Crystal, Symmetry, Theory, 5d-projected local density of states at the Fermi level per eV per tantalum atom, 4d-projected local density of states at the Fermi level per eV per niobium atom, 4d-projected local density of states at the Fermi level per eV per molybdenum atom, 2p-projected local density of states at the Fermi level per eV per boron atom
orthorhombic Ta2NbMoB4, "Amm2, #38", r2SCAN, 0.43, 0.43, 0.64, 0.069